compound; system; method; remark; ΔE vs. bulk rutile (P42/mnm) + free H₂O at 0 K [meV per cation]; bulk energy of the corresponding polymorph with respect to rutile (P42/mnm) [meV per cation]
4-cation-layer brookite TiO₂(210) slab in vacuum; planes indexed using lattice constants 9.2, 5.4, 5.1 Å, after adsorption of 7 H₂O on each face of the 73 Å² cell; r2SCAN+rVV10; "not checked against measurements; these methods wrongly put other TiO2 phases below rutile"; -172.7; -15.8
a free-standing (100) film of 6 cation layers cut from α-PbO2-type (Pbcn) GeO2; indexed on a 4.3 × 5.3 × 4.8 Å cell, with 3 H2O taken up on each face per 25 Å² cell; LDA on r2SCAN+rVV10 geometries; not checked against measurements; -256.1; 91.3